Simulation summary

Calculations on the Cu-Ag-Ga compound CuAg<sub>4</sub>Ga<sub>7</sub> (#164) with r2SCAN yield an avg. Bader charge (Cu) of -0.12 e, an avg. Bader charge (Ag) of -0.16 e and an avg. Bader charge (Ga) of 0.11 e.

With r2SCAN+U, we obtain for Mn4(P4O13)(PO4)(P2O7) (P-1) a net magnetization of 0.43 μB per atom.

Calculations on the Sr-Mg-Cu-Zn compound Sr<sub>2</sub>MgCu<sub>6</sub>Zn (#12) with r2SCAN yield a density of states at the Fermi energy of 0.42 per eV per atom.

Calculations on the Mg-Ni-Zn compound MgNiZn<sub>11</sub> (#12) with r2SCAN yield a minimum Ni–Zn interatomic distance of 2.48 Å, a shortest Zn–Zn distance of 2.51 Å and a minimum Mg–Zn interatomic distance of 3.01 Å.

With r2SCAN, we obtain for Zr2Pt5Si3 (Cmc21) a plasma energy of 2.78 eV, a root mean square (RMS) electron velocity on the Fermi surface of 3.58 ×10⁵ m/s, a ρ<sub>0</sub> × λ of 24.2 ×10⁻¹⁶ Ω m², a lowest free-carrier plasma energy of 1.95 eV, a highest plasma frequency ω<sub>p</sub> in any direction of 3.75 eV and a ρλ product along the best axis of 14.1 ×10⁻¹⁶ Ω m².

Calculations on InGeAsS (P3m1) with r2SCAN+rVV10 yield an As 4s PDOS per atom integrated over occupied states of 1.7, a normalized first moment of the occupied As 4s projected density of states about the VBM of -10.57 eV, an As 4p PDOS per atom integrated over occupied states of 3.3, a normalized first moment of the occupied As 4p projected density of states about the VBM of -3.03 eV, a S 3p PDOS per atom integrated over occupied states of 4.6 and a normalized first moment of the occupied S 3p projected density of states about the VBM of -3.73 eV.

Calculations on Tl<sub>2</sub>AsOF<sub>5</sub> (#107) with r2SCAN with spin–orbit coupling yield a magnitude of the valence-band spin splitting of 0.00 meV, a spin splitting Δ<sub>CB</sub> of 4 meV and a conduction band spin splitting parameter α<sub>c</sub> of 0.12 eV Å.

With r2SCAN, we obtain for Sc2Fe3Si4 (P21/c) an avg. Bader charge (Sc) of 1.49 e, an avg. Bader charge (Fe) of -0.29 e and an avg. Bader charge (Si) of -0.53 e.

With r2SCAN, we obtain for the dysprosium silver silicide DyAgSi (#189) a perceptual lightness L* of 74, an a* of 0.00, a b* value of -2 and a colour coordinate C* (CIELAB) of 2.

With r2SCAN, we obtain for Sr2PtZn6 (P-3m1) a shortest Zn–Zn distance of 2.61 Å, a minimum Pt–Zn interatomic distance of 2.67 Å and a minimum Sr–Zn interatomic distance of 3.13 Å.

With r2SCAN, we obtain for NaNd(SO4)2 (P-1) a principal component of the electric field gradient at the sodium site of 0.79 ×10²¹ V/m², a Na quadrupolar asymmetry parameter η<sub>Q</sub> of 0.52, a Na quadrupolar coupling constant C<sub>Q</sub> (absolute value) of 1.98 MHz and a highest NQR transition frequency for Na of 1.03 MHz.

With r2SCAN+rVV10, we obtain for the barium chromium selenide Ba<sub>2</sub>CrSe<sub>4</sub> (#62) a saturation magnetisation μ_0M_s of 0.11 T.